Simulation summary

*AlH(CH3)2F → *AlH(CH3)2 + *F on Al3Ti(110) (Al-terminated) / harmonic transition-state theory on optB88-vdW//rev-vdW-DF2 (remark: the same calculation in rev-vdW-DF2 missed its lab check on barriers) / log10 of the forward rate constant in s⁻¹ at 200 °C: 7.0 / log10 of the forward rate constant in s⁻¹ at 300 °C: 7.9 / log10 of the forward rate constant in s⁻¹ at 400 °C: 8.5 / 300 °C reverse rate constant per site at unit coverages, log10(k/s⁻¹): 12.7
elemental silicon (Si), substitutional N, total magnetic moment 1 μB for q = 0 and 0 μB for q = -1 / r2SCAN meta-GGA (remark: such values missed their lab check) / E(q = 0, Req of q = -1) − E(q = 0, Req of q = 0): 0.21 eV / electron–phonon coupling strength (Huang–Rhys factor) in charge state 0, from the geometry of charge state -1: 8.7 / effective phonon frequency ħΩ for charge state 0 in the 0/-1 configuration coordinate diagram: 24 meV / E(q = -1, Req of q = 0) − E(q = -1, Req of q = -1): 0.13 eV / electron–phonon coupling strength (Huang–Rhys factor) in charge state -1, from the geometry of charge state 0: 6.2 / effective phonon frequency ħΩ for charge state -1 in the 0/-1 configuration coordinate diagram: 20 meV
O2 interstitial in amorphous In-Ga oxide with a cation ratio of In:Ga = 1:1, charge -2, as a peroxide ion, with O bonded to Ga at 2.15 Å, Ga at 2.34 Å, In at 2.45 Å, and O bonded to Ga at 2.08 Å, In at 2.16 Å / r2SCAN meta-GGA (remark: a learned potential made the glass) / d(O–O): 1.463 angstrom / highest harmonic vibrational frequency of the defect atoms (host fixed): 896 cm-1 / average net Bader charge on that O: -0.71 e
4H-carborundum (P63mc, hexagonal), Ge on the Si site, 4H, hexagonal silicon site, neutral charge state, defect density 1e20 cm⁻³ / HSE06 (partly with r2SCAN force constants) + T-matrix and Boltzmann transport (remark: the same calculation in r2SCAN missed its lab check) / lattice thermal conductivity perpendicular to the c axis at 300 K: 247 W/(m K) / κL ∥ c at 300 K: 216 W/(m K)
bare Mo(110), band of the up-and-down vibration of H bonded to three Mo (mixed with the in-plane vibration of H bonded to three Mo; one mode per cell) at the reacting site before the step F* + H* → HF (earlier: HF dissociates at a bond to H), 1.1 nm² cell / rev-vdW-DF2 (remark: such values missed their lab check in r2SCAN+rVV10) / vibrational frequency in the harmonic approximation: 1141 cm-1
am-Ga2O3, Ga atom (neighbours O at 1.85, 1.90, 1.93, 1.96 and 2.13 Å; nearest metal Ga at 2.78 Å; 4.44 Å from the defect) at an O vacancy (charge +1; the missing O was bonded to 2 Ga; nearest metals Ga at 1.8 Å, Ga at 1.9 Å, Ga at 2.6 Å, Ga at 3.6 Å and Ga at 3.6 Å) / HSE06 on r2SCAN geometries (remark: not checked against measurements; a learned potential made the glass; the structure isn't a minimum in HSE06; this method's Ga and In couplings were 30 to 70% too small in two measured radicals; the isotropic part lacks core polarization; this form is never the stable one in HSE06) / isotropic hyperfine parameter for ⁶⁹Ga: 39.9 MHz / smallest-magnitude principal component of the ⁶⁹Ga HFC tensor: 38.6 MHz / ⁶⁹Ga hyperfine principal value (intermediate in magnitude): 39.0 MHz / principal value of A(⁶⁹Ga) with the largest magnitude: 41.9 MHz
gas-phase dissociation Si(vinyl)2⁺ → Si(vinyl) + C2H3⁺ / ωB97M-V//ωB97X-D3(BJ) (remark: not checked against measurements) / energy of dissociation at 0 K: 4.41 eV
gas-phase dissociation Sn(O)Me2⁻ → SnMe2 + O⁻ / ωB97M-V//ωB97X-D3(BJ) (remark: not checked against measurements) / energy of dissociation at 0 K: 3.32 eV
single K atom on free-standing graphene with a three-atom vacancy / HSE06+rVV10 on r2SCAN+rVV10 geometries (remark: the same calculation in r2SCAN+rVV10 missed its lab check) / E_bind at the most favourable binding site, free-atom reference, positive when bound: 2.78 eV / saddle-point energy for permeation relative to the free atom: 1.82 eV / relative energy of the deepest site (zero: adatom on pristine sheet): -1.45 eV / ΔETS for passing through the sheet (ref. adatom on pristine sheet): 3.16 eV
amorphous indium zinc oxide with an atomic In:Zn ratio of 1:3, O atom (bonded to 1 In and 3 Zn; 2.84 Å from the defect) at an O vacancy (charge 0; the missing O was bonded to 1 In and 3 Zn; nearest metals Zn at 1.7 Å, In at 1.9 Å, Zn at 2.1 Å, Zn at 2.4 Å and Zn at 3.2 Å) / LAK on r2SCAN geometries (remark: such values missed their lab check; a learned potential made the glass; it may ionize in a larger cell) / ¹⁷O QCC (C_Q): 2.32 MHz
B19 MoIr / r2SCAN + spin-orbit coupling + Boltzmann transport (remark: the same calculation in r2SCAN missed its lab check; the phonons aren't converged) / ρa(373 K), phonon-limited: 18.5 μΩ·cm / ρb(373 K), phonon-limited: 16.3 μΩ·cm / electron-phonon resistivity at 373 K along [001]: 17.2 μΩ·cm / phonon-limited electrical resistivity at 373 K, averaged over directions: 17.3 μΩ·cm
GeSi3 (P-4m2, tetragonal), N on the Ge site, alloy with ordered site occupancies / DD-RSH-CAM (remark: this method missed its lab check) / transition level ε(+1/0) measured from the VBM: 0.26 eV / transition level ε(+1/0) measured down from the CBM: 0.63 eV / transition level ε(0/−1) measured from the VBM: 0.69 eV / transition level ε(0/−1) measured down from the CBM: 0.20 eV
low-density non-crystalline InGaZnO4 (mass density 5.53 g/cm³), 96 O atoms, melt-quench model no. 2, without defects / r2SCAN meta-GGA (remark: not checked against measurements; a learned potential made the glass) / mean initial-state O 1s core-level shift (CLS) of the 4 sites with 2 In and 1 Zn nearest neighbours, relative to the mean binding energy of all O sites: -0.27 eV / mean initial-state O 1s core-level shift (CLS) of the 6 sites with 2 In and 2 Zn nearest neighbours, relative to the mean binding energy of all O sites: -0.06 eV / mean initial-state O 1s core-level shift (CLS) of the 4 sites with 3 In and 1 Zn nearest neighbours, relative to the mean binding energy of all O sites: -0.12 eV / mean initial-state O 1s core-level shift (CLS) of the 5 sites with 1 In and 2 Ga nearest neighbours, relative to the mean binding energy of all O sites: 0.24 eV / average initial-state O 1s binding energy shift of the 6 atoms coordinated by 1 In, 2 Ga and 1 Zn relative to the overall O average: 0.17 eV / average initial-state O 1s binding energy shift of the 13 atoms coordinated by 1 In, 1 Ga and 1 Zn relative to the overall O average: -0.10 eV
clean tungsten (110) surface, reaction SiMe3Cl → C3H8ClSi* + H* (by C-H scission; SiMe3Cl = chlorotrimethylsilane), 1.13 nm² surface unit cell, gas-phase pressure of 10 Pa / transition-state theory on rev-vdW-DF2//r2SCAN+rVV10 (remark: this method missed its lab check on sticking probabilities; with estimated vibrations) / Arrhenius parameter Ea for the rate constant from the adsorbed state at 250 °C: 0.44 eV / log10 of the surface reaction rate constant relative to the adsorbed state, k in s⁻¹, T = 250 °C: 7.9 / base-10 logarithm of the reverse rate coefficient in s⁻¹ at 250 °C: 2.0 / log10 of the fraction of impinging molecules that react at 250 °C: -2.5
m-HfO2(-111) surface with mixed hydroxylation, 2.3 bridging and 2.3 terminal OH per nm², reaction O-H* + TaCl5 → O-TaCl4* + HCl (first ligand exchange), 1.31 nm² supercell / transition-state theory on HSE06-D3(BJ)//r2SCAN+rVV10 (remark: r2SCAN+rVV10 missed its lab check on barriers; other bonds change too; the products lie above the transition state; the saddle may be that of another motion) / log10 k (s⁻¹) for barrier crossing from the adsorbed state, 100 °C: -2.9 / log10 k (s⁻¹) for barrier crossing from the adsorbed state, 200 °C: 0.6 / log10 k (s⁻¹) for barrier crossing from the adsorbed state, 300 °C: 2.8 / log10 k (s⁻¹) for barrier crossing from the adsorbed state, 400 °C: 4.4
the gas-phase reaction Si(NMe2)(OMe)3 → Si(NMe2)(OMe)2 + OMe / CCSD(T)//PBE0-D3(BJ) (remark: not checked against measurements) / BDE_298: 517.5 kJ/mol